Calculated properties

* Ba$_2$SrAu$_6$ in P6/mmm: r²SCAN Fermi-level density of states 0.30 per eV per atom
* Sr$_2$CuIn$_3$ in Fmmm: r²SCAN Fermi-level density of states 0.51 per eV per atom
* Mg$_5$Pd$_3$ in I4/mcm: r²SCAN ρ 5.20 g/cm^3
* Rb$_3$LiCd$_2$F$_9$ in P$\bar{3}$m1: r²SCAN cell volume per atom 15.5 A^3/atom
* C$_{14}$H$_{19}$NO$_2$ in P2$_1$: r2SCAN+rVV10 nitrogen electric field gradient (V$_{zz}$) -8.24 ×10²¹ V/m², EFG asymmetry (N) 0.11, N quadrupolar coupling constant C$_Q$ (absolute value) 4.07 MHz, highest N NQR frequency 3.16 MHz
* C11H11N3O2 in Cc: r2SCAN+rVV10 formation enthalpy -0.16 eV per atom
* MgPd$_2$Au$_8$ in Immm: r²SCAN density of states at the Fermi level with spin-orbit coupling 0.34 per eV per atom
* Ag2Au6Ga in Immm: r²SCAN formation enthalpy -0.01 eV per atom
* MgZrNiIr in F-43m: r²SCAN C$_{abs}$/V of a small sphere in water (400–700 nm) 16 μm²/μm³, C$_{abs}$/V of a small sphere in water (700–1350 nm) 8.0 μm²/μm³
* YFeSi$_3$ in I4mm: r²SCAN shear modulus G 72.4 GPa, modulus of elasticity 183 GPa, Poisson ratio (ν) 0.26, ρ 4.86 g/cm^3, bulk modulus of elasticity 128 GPa, A^U 0.03
* Bi$_2$ZnFeO$_6$ in R3: r2SCAN+U in-plane (ab) hole effective mass 2.7 mₑ, m*$_h$,∥c 4.9 mₑ
* C$_6$H$_{14}$ClEuN$_{10}$O$_7$ in P$\bar{1}$: r2SCAN+rVV10 H–Cl nearest-neighbor distance 2.15 Å, Eu–O nearest-neighbor distance 2.38 Å